Simulation summary

bcc Mo symmetric tilt Σ9 (114)/[11̄0] GB with Ru solute, substituted for the most compressed Mo atom, one solute atom per 0.84 nm² of grain boundary | r²SCAN (remark: this method missed its lab check) | solute segregation energy, referenced to a substitutional site in bulk Mo (negative values favour segregation): -1.17 eV